* Hf₆Rh₄TiZr in I4mm: optB88-vdW V/N 18.3 A^3/atom
* SrAgPtSi2 in I-4m2: SevenNet-l3i5 (machine-learned potential) (remark: without LO-TO splitting) highest optical phonon frequency at Γ 340 cm-1
* wolframite-type nickel tungsten oxide, +1.5% (010) biaxial strain: SCAN+rVV10 (remark: not the ground state) calculated bandgap 1.92 eV [observed: unstrained NiWO4 (wolframite, P2/c): band gap = 2.97 eV]
* hafnium titanate in P2₁/m: DD-r2SCANH calculated minimum vertical band gap 4.782 eV
* strontium carbonate in R3m, -0.75% (112̄0) biaxial strain: MACE-MPA-0 (machine-learned potential) strain-induced change in total energy 0.462 meV atom⁻¹, mean in-plane stress σ∥ (positive = tensile) -0.733 GPa
* AgLiNaSb in P6₃mc: PBEsol0 calculated bandgap 1.03 eV
* Hf₂Pb in Cmcm: r2SCAN (remark: without LO-TO splitting) highest optical phonon frequency at Γ 156 cm-1
* Ca2YLuCo4Ge4 in C2/m: r2SCAN formation energy -0.39 eV/atom
* In3GaSe2S2 in R3m: HSE06+D3(BJ) lowest zone-center optical phonon frequency (negative if imaginary) 23.59 cm-1
* AgKO₂ in C2/c: HISS+SOC V/N 19.7 A^3/atom
* Cd₂LaY in Fm3̄m: PET-OMat-S (machine-learned potential) polycrystalline longitudinal sound velocity 3.247 km/s, polycrystalline transverse sound velocity 1.648 km/s, Debye temperature from elastic wave velocities 179.5 K
* Zr2ScPt3Pd3In3 in Imm2: MACE-MPA-0 (machine-learned potential) (remark: doubtful: the cell and its end members may not have kept one structure) ΔH_mix relative to ScPtPdIn (F4̄3m) and ZrPtPdIn (F4̄3m) 0.774 meV atom⁻¹
* AlScSi in Cmcm: rSCAN formation energy -0.64 eV/atom
* Mo₂Se₅Te₃Ti₂ in P3m1, +3% (0001) biaxial strain: vdW-DF3-opt1 D(E) averaged from about 0.4 eV below to about 0.4 eV above EF 0.395 states/eV per atom, strain-induced change in total energy 16.35 meV atom⁻¹, mean in-plane stress σ∥ (positive = tensile) 3.880 GPa
* MgSe₄Zn₃ in P4̄m2: PBEsol V/N 23.3 A^3/atom
* GaAl3P2Bi2 in R3m, +1.5% biaxial strain in the (0001) plane: r2SCAN V/N 26.5 A^3/atom
* GeSe₄Sn in C2/m: r2SCAN+D3(BJ) formation energy -0.29 eV/atom
* As₆Ga₇N in R3: GW (G0W0@r2SCAN) calculated minimum vertical band gap 1.231 eV
* Au₂Ti₅W in P4̄m2: PBEsol lowest zone-center optical phonon frequency (negative if imaginary) 92.74 cm-1, phonon resistivity ρph perpendicular to c at T = 300 K 39.44 μΩ cm, 300 K lattice-scattering resistivity along c 82.54 μΩ cm, electron-phonon coupling strength λ 0.496, electron mean free path λ (300 K) 4.134 nm
* CuMgZn in I4mm: PBEsol Debye temperature from elastic wave velocities 364.2 K
* GaHfMo in I4mm: PBEsol elastic modulus C13 116.6 GPa, elastic modulus C33 249.1 GPa, elastic modulus C44 67.72 GPa, polarization-averaged intraband plasma energy 3.409 eV, free-carrier plasma energy in the ab plane 2.701 eV, ωp ∥ c 4.502 eV
* BaPd₂SrZn₂ in P3̄m1: r2SCAN+SOC calculated bandgap 0.00 eV
* HP-bismuth sesquioxide, +1.6% (101̄0) biaxial strain: OFR2 calculated bandgap 1.66 eV [observed: unstrained Bi2O3 (cubic): band gap = 2.9 eV (300 K, approximate)]
* α-quartz GeO2 in P3121, -1.6% uniaxial strain along [1-100]: PBEsol calculated bandgap 3.35 eV [observed: unstrained GeO2 (hexagonal, quartz type, P3121): band gap = 6.6 eV]
* AsCo₄La₂Sb₃ in Amm2: PBEsol+SOC D(E) averaged from about 0.2 eV below to about 0.2 eV above EF 0.687 states/eV per atom, largest atomic spin magnetic moment 0.843 μ_B, largest orbital moment magnitude on any atom 0.075 μ_B
* Ag₂O₂Sr in I4₁/amd: SevenNet-l3i5 (machine-learned potential) formation energy -1.16 eV/atom
* IrRu in P3m1: r2SCAN ρ0 × λ (∥ c) 7.755 10⁻¹⁶ Ω m²
* ZrMo3B4 in Pmm2: PBEsol formation energy -0.63 eV/atom
* Hg₆SSe₅ in P3m1: PET-OMat-S (machine-learned potential) Voigt–Reuss–Hill shear modulus 14.82 GPa, aggregate Young's modulus Y (VRH) 39.72 GPa, elastic modulus C11 62.18 GPa, elastic modulus C12 34.39 GPa, elastic modulus C13 27.27 GPa, elastic modulus C33 70.48 GPa
* MgSSeZn in Pna2₁: r2SCAN+D3(BJ) orientationally averaged electronic relative permittivity εr,∞ 4.817, polarization-averaged long-wavelength refractive index 2.195
* Li2BaGeSe2S2 in Fmm2: HSE06 ρ 3.838 g cm⁻³, mean nearest-neighbour (NN) spacing 2.470 angstrom, cell length a 9.482 angstrom, lattice parameter b 9.802 angstrom, c 8.303 angstrom, ⟨dNN⟩ (Ba site, 8-fold coordination) 3.313 angstrom
* Cd₂O₆SrTe in R3̄: r2SCAN formation energy -1.69 eV/atom